Calculated properties

Formula, Symmetry, Theory, r2SCAN gap with SOC [eV]
Ba4GeSi, R-3m, r2SCAN + spin-orbit coupling, 0.14
Au2SnF8, P-1, r2SCAN + spin-orbit coupling, 1.81
Sr(AsF6)F, P-1, r2SCAN + spin-orbit coupling, 5.50
ZnAl2Te4, P-42m, r2SCAN + spin-orbit coupling, 1.71